- gas-phase reaction CoCp(CO) + cyclo[NHSiH2NHSiH2] → CoH(cyclo[NSiH2NHSiH2])Cp(CO), second reactant: a molecular model of a silazane ring of two Si; surface modeled: silicon nitride: ωB97X-D3(BJ) Hirshfeld charge of Co in the first reactant 0.15 e
- amorphous-phase Ga$_2$O$_3$, O atom (bonded to 3 Ga; 3.28 Å from the defect) at an O vacancy holding two H (charge +2; as one H on metal and a hydroxyl; the missing O was bonded to 3 Ga; nearest metals Ga at 1.8 Å, Ga at 1.9 Å, Ga at 2.2 Å, Ga at 2.8 Å and Ga at 2.9 Å): r2SCAN (remark: not checked against measurements; a learned potential made the glass; without the cell's charged background, about 0.2 eV higher per unit of positive charge; with the core hole its sign may differ) initial-state O 1s core-level shift (CLS) from the mean O binding energy in the defect-free film 0.41 eV, O 1s binding energy shift in the initial-state approximation, relative to the same atom without the defect 0.14 eV
- amorphous In-Ga oxide (In:Ga = 2:1), O atom (bonded to 4 In; 3.25 Å from the defect) at interstitial H (charge -1; as a hydroxyl; nearest metals In at 2.4 Å, In at 2.6 Å, In at 2.7 Å, In at 2.8 Å and Ga at 3.1 Å): r2SCAN (remark: such values missed their lab check; a learned potential made the glass; metals trap two of the electrons, and in HSE06 such forms are almost never as stable as charge +1) ¹⁷O NMR quadrupolar coupling parameter C_Q -2.27 MHz, η$_Q$ 0.22
- clean (100) surface of TiN, reaction Ru(tmm)(CO)3 → Ru(tmm)(CO)2* + CO* (Ru(tmm)(CO)3 = tricarbonyl(trimethylenemethane)ruthenium) at a full inhibitor layer of hexafluoroacetylacetone (enol) (bound by Hhfac → C5HO2F6* + ½ H2; 2.8 per nm²), less one molecule per cell,, A = 1.78 nm² per cell: r2SCAN+rVV10 (remark: its electronic state is in doubt; the inhibitors move aside, over an unknown barrier) q$_{Bader}$ of the reacting Ti atom at the transition state 1.87 e, q$_{Bader}$ of the reacting Ru atom at the transition state 0.86 e, q$_{Bader}$ of the reacting C atom at the transition state 0.84 e